LiCaN (#131) was studied in PET-OMat-S (machine-learned potential) (remark: without LO-TO splitting), where its top zone-centre optical mode equals 735 1/cm.
Within PBEsol, Zr₂Ag₃Ge (#25) (on the lattice of Zr2Zn3Ge) (remark: without LO-TO splitting) is found to have a top zone-centre optical mode of 317 1/cm.
W₃Se₂Te₄ (#156) was studied in r²SCAN+rVV10, where its heat of formation equals -0.22 eV/atom.
ordered Ta₀.₅Nb₀.₅MoP₂ (#38) was studied in PBEsol, where its lowest zone-center optical phonon frequency (negative if imaginary) equals 114.6 1/cm, its e-ph coupling constant equals 0.264 and its electron mean free path at 300 K equals 8.470 nm.
Zn6HgS6Se (R3m) was studied in r2SCAN, where its mean atomic volume equals 20.8 Å³/atom.
H₂InCl₅ (#1) was studied in r²SCAN+D3(BJ) (remark: without LO-TO splitting), where its top zone-centre optical mode equals 2748 1/cm.
LaAg3Zn2 (P6/mmm) was studied in r2SCAN, where its heat of formation equals -0.23 eV/atom.
Within PBEsol, Ta2MoZn (P4/mmm) is found to have a stiffness matrix element C33 of 271.7 GPa, a stiffness matrix element C44 of 98.43 GPa, a Drude plasma energy ħω_p averaged over directions of 3.837 eV, an in-plane Drude plasma frequency of 3.793 eV, an intraband plasma frequency ωp (E ∥ c) of 3.925 eV and a ρ0λ averaged over transport directions of 18.26 10⁻¹⁶ Ω m².
LaYCN₂O₂ (#156) was studied in HSE06, where its calculated minimum direct band gap equals 5.172 eV.
ordered Mn₂Ga₀.₅Al₀.₅ (#65) (-1.2% biaxial strain in the (001) plane) was studied in PBEsol, where its lowest zone-center optical phonon frequency (negative if imaginary) equals 204.7 1/cm.
Within HSE06, LaIrAl₅ (#123) is found to have a calculated bandgap of 0.00 eV.
Within PBEsol, CaLu2Ru (P4/mmm) (on the lattice of CaY2Ru) is found to have a phonon contribution to the basal-plane electrical resistivity at 300 K of 14.66 μΩ cm, a phonon contribution to the c-axis resistivity at 300 K of 9.146 μΩ cm, an e-ph coupling constant of 0.109 and an electron mean free path at 300 K of 19.55 nm.
Within HSE06, K3HCl2 (P-3m1) (-0.75% uniaxial strain along [11-20]) is found to have a calculated minimum direct band gap of 5.308 eV.
Within PBEsol, Ta₂Ru (#123) is found to have a ρ(300 K) of 53.0 μΩ cm.
Within WC, SnSi₅ (#119) is found to have a stiffness matrix element C33 of 131.8 GPa, a stiffness matrix element C44 of 60.73 GPa, a VRH Poisson's ratio of 0.238, an empirical Vickers hardness estimate of 7.727 GPa, a longitudinal wave velocity of the polycrystalline aggregate of 6.826 km s⁻¹ and a transverse wave speed cT in a polycrystalline solid of 4.001 km s⁻¹.
RePt₈ (#139) was studied in PET-OMat-S (machine-learned potential), where its lowest zone-center optical phonon frequency (negative if imaginary) equals 82.98 1/cm.